{"compound": "nitrided SiO₂ layer on the basal faces of 4H-SiC", "system": "Si atom (bonded to 3 C at 1.87 to 1.90 Å; 3.2 Å from the defect's centre; 0.8 Å into the 4H-SiC from the interface at the Si face (0001) of 4H-SiC) at an O vacancy with added H (charge 0; spin moment 1 μB; 1.6 Å into the amorphous SiO2 from the interface at the Si face (0001) of 4H-SiC) in a stack", "method": "HSE06 ΔSCF", "remark": "atoms' shifts narrowly missed their lab check; one small model of the interface; the mean of any spin-split line; a lower structure may be missing; the frozen core made Si's shifts 12% too large in test molecules", "ΔEB(Si 2p) relative to the mean EB inside the 4H-SiC without the defect [eV]": -0.31}
{"compound": "monoclinic HfO2(001) on amorphous SiO2", "system": "Si atom (bonded to 3 O at 1.60 to 1.63 Å and 1 Si at 2.37 Å; 1.3 Å from the defect's centre; 4.0 Å into the amorphous SiO2 from the interface) at an O vacancy (charge 0; 4.6 Å into the amorphous SiO2 from the interface) in a stack", "method": "r²SCAN ΔSCF on HSE06 geometries", "remark": "atoms' shifts narrowly missed their lab check; one small model of the interface; the frozen core made Si's shifts 12% too large in test molecules", "Si 2p XPS peak shift toward higher binding energy from the average position inside the amorphous SiO₂ before the defect is introduced [eV]": -1.25}
{"compound": "sinoite (Si₂N₂O)", "system": "C substituting for N complexed with C substituting for N (CN–CN), charge +2, atom: Si with 1 O at 1.58 Å, 1 N at 1.65 Å and 2 C at 1.75 to 1.94 Å, 1.8 Å from the defect", "method": "PBEsol ΔSCF on r²SCAN geometries", "remark": "such values missed their lab check; the frozen core may make Si's shifts 10 to 20% too large", "Si 2p core-level binding energy shift from the defect-free crystal [eV]": 1.02}